Calculated properties

| formula | space group | functional | result |
|---|---|---|---|
| Fe8Ta3Ti | R3m | r2SCAN | ΔE_f -0.11 eV/atom |
| Zn3Mn2O7 | Cmc21 | r2SCAN+U | stiffness coefficient c11 341 GPa; stiffness coefficient c12 125 GPa; stiffness coefficient c13 141 GPa; stiffness coefficient c22 309 GPa; stiffness coefficient c23 155 GPa; stiffness coefficient c33 361 GPa |
| LaRuGe2 | Pnma | r2SCAN | occupation n_5d per La atom 2.2; normalized first moment of the occupied La 5d projected density of states about E_F -2.48 eV; occupation n_4f per La atom 0.2; normalized first moment of the occupied La 4f projected density of states about E_F -1.63 eV; occupation n_4d per Ru atom 7.5; normalized first moment of the occupied Ru 4d projected density of states about E_F -2.34 eV |
| ZrNa2SiO5 | P2_1/c | HSE06 | calculated minimum direct band gap 5.74 eV; calculated energy gap including spin-orbit interaction 5.74 eV |